| compound | case | method | remark | energy of the highest occupied electronic state in the slab's upper half, with the vacuum level at zero [eV] | lowest unoccupied state in the upper half of the slab, referenced to the vacuum level [eV] |
|---|---|---|---|---|---|
| slab of GaN(0001) passivated with NH2 on ¾ of its uppermost Ga atoms and NH3 on the remaining ¼, after one-for-one replacement of NH2 by F to a coverage of 5.7 F/nm² | simulation cell with a 1.05 nm² cross-section parallel to the surface | r2SCAN+rVV10 | the polar slab has an unscreened field | -6.16 | -2.78 |
| a rearranged form of amorphous Si3N4 with NH2 and NH, after replacing 0.9 NH2 per nm² by F | 1.16 nm² cell | HSE06//r2SCAN+rVV10 | one patch of a glass that a learned potential made | -5.82 | -0.81 |
| Si(110), each top Si atom capped by one H, after adsorption of 0.8 HCl nm⁻² | simulation cell with a 1.25 nm² cross-section parallel to the surface | HSE06//r2SCAN+rVV10 | a rebuilt layer, which a real surface needn't reach; r2SCAN+rVV10 missed its lab check on level shifts | -5.29 | -3.61 |
| rearranged OH-bearing amorphous Al2O3 surface at an adsorbed HCl coverage of 1.8 nm⁻² | simulation cell with a 1.11 nm² cross-section parallel to the surface | HSE06//r2SCAN+rVV10 | a rebuilt layer, which a real surface needn't reach; one patch of a glass that a learned potential made | -7.37 | -2.02 |
| rearranged bare β-Ga2O3(010) after HF adsorption to a coverage of 7.3 nm⁻² | simulation cell with a 1.37 nm² cross-section parallel to the surface | r2SCAN+rVV10 | a rebuilt layer, which a real surface needn't reach | -8.70 | -4.31 |
| hydroxylated anatase TiO2(001) at 4.7 terminal OH per 100 Å² after adsorbing 4.7 HCl per 100 Å² | simulation cell with a 1.28 nm² cross-section parallel to the surface | r2SCAN+rVV10 | - | -8.21 | -5.78 |
| initially bare amorphous InGaZnO4, after replacing 6.0 O per nm² by 2 Br each | 1.16 nm² cell | HSE06//r2SCAN+rVV10 | a rebuilt layer, which a real surface needn't reach; one patch of a glass that a learned potential made | -8.04 | -4.18 |
| S-substituted amorphous HfO2 (2.5 O/nm² replaced, initially bare surface) | simulation cell with a 1.20 nm² cross-section parallel to the surface | r2SCAN+rVV10 | a rebuilt layer, which a real surface needn't reach; one patch of a glass that a learned potential made | -6.65 | -3.12 |
| hydroxylated wurtzite ZnO(0001) (5.6 bridging OH/nm²) following adsorption of 5.5 HF/nm² | simulation cell with a 1.08 nm² cross-section parallel to the surface | HSE06//r2SCAN+rVV10 | a rebuilt layer, which a real surface needn't reach; the polar slab has an unscreened field | -8.36 | -5.35 |
| fluorinated monoclinic-phase ZrO2(-111) in a rearranged configuration carrying F, with O atoms replaced at an areal density of 1.5 nm⁻², each by 2 F | simulation cell with a 1.33 nm² cross-section parallel to the surface | HSE06//r2SCAN+rVV10 | a rebuilt layer, which a real surface needn't reach | -9.81 | -3.77 |
| InP(110) slab, initially bare, with H surface coverage of 8.2 atoms per square nanometre | simulation cell with a 1.47 nm² cross-section parallel to the surface | r2SCAN+rVV10 | this method missed its lab check on level shifts | -5.27 | -3.59 |
| AlN(10-10), with one OH on each top Al and one H on each top N | 0.93 nm² cell | r2SCAN+rVV10 | - | -6.93 | -1.84 |
| rearranged configuration of a-SiO2 with free surface OH after HF adsorption at 4.1 molecules/nm² | simulation cell with a 1.45 nm² cross-section parallel to the surface | HSE06//r2SCAN+rVV10 | a rebuilt layer, which a real surface needn't reach; one patch of a glass that a learned potential made | -9.50 | -1.94 |
| initially bare In2O3(111) slab in the bixbyite structure with 1.7 O/nm² removed and 2 Br added in place of each | simulation cell with a 1.78 nm² cross-section parallel to the surface | HSE06//r2SCAN+rVV10 | - | -8.10 | -5.24 |
| Ge(100)-p(2×2) + 7.8 Br/nm², adsorbed on the bare buckled-dimer surface | simulation cell with a 1.28 nm² cross-section parallel to the surface | HSE06//r2SCAN+rVV10 | a rebuilt layer, which a real surface needn't reach; r2SCAN+rVV10 missed its lab check on level shifts | -6.40 | -5.01 |
| Si0.5Ge0.5(100)-(2×1) surface with one Cl on each dimer atom, after F has replaced 1.6 Cl per nm² | simulation cell with a 1.23 nm² cross-section parallel to the surface | r2SCAN+rVV10 | one random arrangement of the alloy; this method missed its lab check on level shifts | -6.43 | -5.17 |
| hydroxylated rutile SnO2(110), with 4.7 terminal OH and 4.7 bridging OH per nm², after replacing 4.7 OH per nm² by F | 1.29 nm² cell | r2SCAN+rVV10 | sensitive to the slab's thickness | -8.79 | -6.36 |
| rearranged hydroxylated h-La2O3(0001) (OH-terminated) + 0.8 adsorbed HCl/nm² | simulation cell with a 1.20 nm² cross-section parallel to the surface | HSE06//r2SCAN+rVV10 | - | -6.30 | -1.25 |